Computed values

HSE06//r²SCAN+rVV10 gives the reaction HF(g) → HF(surface, split or whole) on SrO-terminated, hydroxylated and reconstructed tetragonal SrTiO3(001) surface with two-Sr-bridging OH and lattice OH, after uptake of 6.6 HF per nm² (1.21 nm² cell) (remark: not checked against measurements; a rebuilt layer, which a real surface needn't reach) an average ΔE of reaction over the coverage range from zero to the present coverage of -1.40 eV and a coverage-averaged reaction energy, 5.0 nm⁻² → this coverage of -1.26 eV. RPBE//r²SCAN+rVV10 gives the reaction OH(surface) + HF(g) → F(surface) + H2O(g) on α-quartz SiO2(10-10) with 7.6 vicinal silanols per nm², after replacing 7.6 OH per nm² by F (1.31 nm² cell) (remark: not checked against measurements) an average ΔE of reaction over the coverage range from zero to the present coverage of -0.28 eV and a coverage-averaged reaction energy, 5.4 nm⁻² → this coverage of -0.30 eV. HSE06//r²SCAN+rVV10 gives the reaction 1/2 Cl2(g) → Cl(surface) on initially unpassivated GaAs(110) with chlorine adsorbed to an areal density of 4.4 atoms/nm² (1.35 nm² cell) (remark: r2SCAN+rVV10 missed its lab check on metals; a rebuilt layer, which a real surface needn't reach) a coverage-averaged reaction energy, 3.0 nm⁻² → this coverage of -1.51 eV. RPBE//r²SCAN+rVV10 predicts that the reaction HCl(g) → HCl(surface, split or whole) on hydroxylated monoclinic ZrO2(001), with 7.5 bridging OH per nm², after adsorbing 0.9 HCl per nm² (1.07 nm² cell) (remark: not checked against measurements) has an average ΔE of reaction over the coverage range from zero to the present coverage of -0.65 eV. rev-vdW-DF2//r²SCAN+rVV10 gives the reaction 1/2 F2(g) → F(surface) on initially unpassivated iridium (100) surface with fluorine adsorbed to an areal density of 13.6 atoms/nm² (1.18 nm² cell) (remark: r2SCAN+rVV10 missed its lab check) an average ΔE of reaction over the coverage range from zero to the present coverage of -2.51 eV and a coverage-averaged reaction energy, 10.2 nm⁻² → this coverage of -2.36 eV. HSE06//r²SCAN+rVV10 gives the reaction HBr(g) → HBr(surface, split or whole) on clean adatom/rest-atom reconstructed Si(111)-(2×2) after uptake of 5.9 HBr/nm² (1.53 nm² cell) (remark: r2SCAN+rVV10 missed its lab check on metals; a rebuilt layer, which a real surface needn't reach) an average ΔE of reaction over the coverage range from zero to the present coverage of -2.11 eV and a coverage-averaged reaction energy, 3.9 nm⁻² → this coverage of -1.04 eV. rev-vdW-DF2//r²SCAN+rVV10 predicts that the reaction 1/2 N2(g) → N(surface) on Ge(100) slab with N surface coverage of 9.4 atoms per square nanometre, built from the bare p(2×2) surface with buckled dimers (1.28 nm² cell) (remark: r2SCAN+rVV10 missed its lab check on metals; a rebuilt layer, which a real surface needn't reach) has a coverage-averaged reaction energy, 6.2 nm⁻² → this coverage of 0.13 eV. rev-vdW-DF2//r²SCAN+rVV10 gives the reaction 1/2 S2(g) → S(surface) on initially unpassivated ZrN(100) with sulfur adsorbed to an areal density of 19.1 atoms/nm² (0.84 nm² cell) (remark: not checked against measurements; a rebuilt layer, which a real surface needn't reach; the slab may be too thin) an average ΔE of reaction over the coverage range from zero to the present coverage of -1.26 eV and a coverage-averaged reaction energy, 14.3 nm⁻² → this coverage of -0.54 eV.